At the DFT-r2SCAN level, La2Mg4PtAg (Amm2, No. 38) shows a volume of 24.4 Å³/atom.